Computed values

Task: estimate the hybrid DFT (HSE06) result for a neutral vacant S site (site 2 of 2) in S4Se3SiY8 [No. 166] (32-atom cell, chemical potentials of the pure elements) (remark: doubtful: it includes the strain energy of another functional's geometry).
Answer: ΔEf 4.66 eV

Task: estimate the rev-vdW-DF2 result for a (110) film of CaY2Ru (about 10 Å thick (on the ordered crystal's own axes)).
Answer: DOS within ~0.2 eV of EF 0.969 states/eV per atom

Q: What does r2SCAN+D3(BJ) give for a neutral vacant N site (next to 3 Ga, 1 Sc and 2 Y) in Ga2N4ScY [No. 10] (32-atom host supercell)?
A: The net spin magnetic moment per cell is 1 Bohr magnetons and the max. atomic spin moment ms is 0.109 Bohr magnetons.

Task: estimate the DFT (r2SCAN) result for Co3Ni3Pt [No. 176].
Answer: mean atomic volume 11.4 A^3/atom